Calculated properties

tetragonal CrZr₂NbN₄ [No. 119], spin polarisation off by GGA-PBEsol -> mean density of states in a window of roughly ±0.4 eV centred on EF 0.719 states/eV per atom, energy relative to the FM-initialized state 504.0 meV per Cr atom
cubic manganese aluminum (MnAl) [No. 221], UUDD spin arrangement by LDA -> mean density of states in a window of roughly ±0.4 eV centred on EF 1.150 states/eV per atom, largest on-site spin moment 1.505 Bohr magnetons, relative total energy (ferromagnetic start = 0) 75.41 meV per Mn atom [experiment: MnAl (τ, P4/mmm): ordered moment = 1.94 μB (for Mn)]
hexagonal Ba₂Cu₂BiAs [No. 187], at 1 gigapascals by GGA-PBEsol -> mean density of states in a window of roughly ±0.4 eV centred on EF 0.240 states/eV per atom
orthorhombic ZrAu₂ [No. 65] by GGA-PBEsol -> mean density of states in a window of roughly ±0.4 eV centred on EF 0.579 states/eV per atom
orthorhombic arsenic (As) [No. 74] by PBEsol+D3(BJ) -> mean density of states in a window of roughly ±0.4 eV centred on EF 0.129 states/eV per atom
rhombohedral MnCo₄Te₆ [No. 148] by HSE (remark: not the ground state) -> mean density of states in a window of roughly ±0.4 eV centred on EF 0.326 states/eV per atom, degree of spin polarisation around EF 44.10 %, largest on-site spin moment 4.209 Bohr magnetons
trigonal Al₃B₃N₄As₂ [No. 156], -1% isotropic strain within the (0001) plane by LDA -> mean density of states in a window of roughly ±0.4 eV centred on EF 0.097 states/eV per atom
triclinic La₂Y₃PdPt [No. 2], +1.5% isotropic strain within the (001) plane by HSE -> mean density of states in a window of roughly ±0.4 eV centred on EF 0.937 states/eV per atom